DFT results

Calculations on a freestanding sheet of InGa$_{5}$Te$_{5}$Se (both in-plane lattice constants changed by +1.5%) with DFT (PBE) yield a calculated band gap of 1.20 eV.
Calculations on ZrHf$_{2}$O$_{6}$ (C222) (same cell size and shape as GeHf$_{2}$O$_{6}$) with MACE-MPA-0 (machine-learned potential) (remark: without LO-TO splitting) yield an ω$_{max}$(Γ) of 992 cm⁻¹.
Calculations on a freestanding sheet of Ge$_{2}$SSe with DFT (PBE) (remark: doubtful) yield an average electron effective mass of 0.20 m_e.
Calculations on Y$_{2}$Ti$_{2}$O$_{5}$S$_{2}$ (YTOS) (I4/mmm) (under 12 GPa pressure) with PET-MAD-S 1.6+D3(BJ) (machine-learned potential) yield an atomic volume of 13.6 A^3/atom.